Computed values

We ran DFT-PBE on ordered W₀.₅Mo₀.₅SeTe [P3m1, no. 156] and found that its calculated maximum gap around the Fermi energy is 0.409 eV and its calculated highest occupied to lowest unoccupied eigenvalue gap is 0.409 eV. When the neutral silicon vacancy (next to 1 Ge and 3 Si) in ordered Si₀.₅Ge₀.₅ [P-6m2, no. 187] (32-atom supercell) is calculated with DFT (LDA), the calculated maximum gap around the Fermi energy is 0.207 eV and the calculated highest occupied to lowest unoccupied eigenvalue gap is 0.207 eV. When Si0.5Ge0.5 (alloy, amorphous) is measured, the optical gap is 1.43 eV (film, hydrogenated a-Si,Ge:H, about 50 at.% Ge, magnetron sputtered, Tauc plot). We ran vdW-DF2 on an indium dopant on a silicon site in C₃Si [P3m1, no. 156] (substitution level 1/9) and found that its calculated maximum gap around the Fermi energy is 1.384 eV and its calculated highest occupied to lowest unoccupied eigenvalue gap is 0.000 eV. When the neutral tellurium vacancy (next to 2 Cd and 2 Mg) in ordered Mg₀.₅Cd₀.₂₅Hg₀.₂₅Te [P1, no. 1] (32-atom supercell) is calculated with PBE+D3(BJ), the calculated maximum gap around the Fermi energy is 1.501 eV and the calculated highest occupied to lowest unoccupied eigenvalue gap is 1.501 eV.